Calculated properties

Compound  Space group  Functional  Cell volume per atom [Å³/atom]
Ge7Si3  R3m  HISS  21.6